B-doped antipolar orthorhombic Pbca ZrO2 with 12.5% B on the cation sites and 3.12% charge-compensating O vacancies on the O sites, zero stress, one Zr28B4O62 special quasirandom structure (SQS) / r²SCAN+rVV10 (remark: not checked against measurements) / computed E_g (counting any defect levels): 4.0 eV
polar orthorhombic (Pca21) Hf0.5Zr0.5O2 with Sc on 6.25% of the cation sites and compensating vacancies on 1.56% of the O sites, clamped to the polar phase's (001) plane at 0% biaxial strain, in its own lowest orientation, one quasi-random Hf15Zr15Sc2O63 cell / HSE06 on r²SCAN+rVV10 geometries (remark: not checked against measurements) / computed E_g (counting any defect levels): 5.0 eV
Ti-doped t-ZrO2 (P42/nmc, 3.12% Ti on cation sites), zero stress, one Zr31TiO64 special quasirandom structure (SQS) / DFT-HSE06 (remark: not checked against measurements) / computed E_g (counting any defect levels): 5.3 eV
rutile TiO2 with 4 Sc for Ti and 4 Ta for Ti in 8 formula units, lowest arrangement found, stress-free, space group P-421m / DD-PBE0 on r²SCAN+rVV10 geometries (remark: not checked against measurements) / computed E_g: 4.9 eV
Hf-alloyed anatase TiO2 with 4 Hf on the Ti sublattice per 8 formula units, one SQS supercell relaxed to zero stress, P21 symmetry / r²SCAN+rVV10 (remark: not checked against measurements) / computed E_g: 2.7 eV
wurtzite-type AlN with lanthanum substituted on 4.17% of the cation sites, no applied stress, one quasirandom Al46La2N48 supercell, lowest-energy route found for polarity inversion of 48 f.u., path unconstrained / HSE06 on r²SCAN+rVV10 geometries / computed E_g (at the transition state): 4.6 eV
monoclinic (P21/c) HfO2 with Sc on 6.25% of the cation sites and compensating vacancies on 1.56% of the O sites, clamped to the polar phase's (001) plane at -2% biaxial strain, in its own lowest orientation, one quasi-random Hf30Sc2O63 cell / r²SCAN+rVV10 (remark: not checked against measurements) / computed E_g (counting any defect levels): 4.1 eV
8-formula-unit SrTiO3 perovskite supercell with 3 Hf substituted for Ti, one SQS supercell relaxed to zero stress, P1 symmetry / HSE06 on r²SCAN+rVV10 geometries (remark: not checked against measurements) / computed E_g: 3.9 eV
anatase TiO2 with 2 Ga for Ti and 2 interstitial Li in 8 formula units, lowest arrangement found, stress-free, space group P-1 / DD-PBE0 on r²SCAN+rVV10 geometries (remark: not checked against measurements) / computed E_g: 3.6 eV
Zn/Ti co-doped rocksalt GaN with 25% Zn and 25% Ti on the cation sites, zero stress, one Ga24Zn12Ti12N48 special quasirandom structure (SQS) / HSE06 on r²SCAN+rVV10 geometries (remark: this method missed its lab check) / computed E_g (counting any defect levels): 2.0 eV
Ga–Sc co-doped polar o-phase ZrO2 (Pca2_1) with Ga on 3.12% and Sc on 3.12% of cation sites, compensated by vacancies on 1.56% of O sites, zero stress, one Zr30GaScO63 special quasirandom structure (SQS) / HSE06 on r²SCAN+rVV10 geometries (remark: not checked against measurements) / computed E_g (counting any defect levels): 5.1 eV
polar orthorhombic (Pca21) ZrO2 with La on 6.25% of the cation sites, Ce on 3.12% of the cation sites and compensating vacancies on 1.56% of the O sites, stress-free, one quasi-random Zr29La2CeO63 cell, lowest unconstrained path found for polarization reversal in 32 formula units / HSE06 on r²SCAN+rVV10 geometries (remark: the saddle is unconfirmed) / computed E_g (at the transition state): 4.1 eV